{"formula": "O vacancy with added NH near the a-HfO2/a-In2O3 interface", "case": "6.5 Å into the a-In2O3 from interface 1", "xc": "r²SCAN", "remark": "one site in one model; shallow levels aren't counted; the passivant doesn't stay bonded at the defect", "equilibrium charge state for EF = E_VBM of a-In2O3 [e]": 2, "charge state of lowest formation energy at the conduction band minimum of amorphous In2O3 [e]": 0.00}